formula; case; functional; result
transition state of the gas-phase oxidative addition Ru(cymene) + H2S → RuH(cymene)(SH); "triplet path; cymene: p-cymene"; ωB97X-D3(BJ); "breaking sulfur–hydrogen bond distance 1.38 Å; MBO of the breaking S–H bond 0.86; forming Ru–S bond length 2.41 Å; Mayer bond order of the incipient Ru···S bond 0.56; forming Ru–H bond length 2.21 Å; Mayer bond order of the incipient Ru···H bond 0.11"
reactant complex for oxidative addition of H₂S to Rh(acac)(CO) in the gas phase, giving RhH(acac)(SH)(CO); "singlet; acac: acetylacetonate"; ωB97X-D3(BJ); "sulfur–hydrogen distance for the bond that the reaction cleaves 1.35 Å; bond order (Mayer) of the S–H bond broken on going from reactants to products 0.95; distance between the Rh and S atoms that become bonded in the reaction 2.28 Å; MBO of the Rh–S bond that forms in the reaction 0.73; distance between the Rh and H atoms that become bonded in the reaction 2.82 Å; MBO of the Rh–H bond that forms in the reaction 0.00"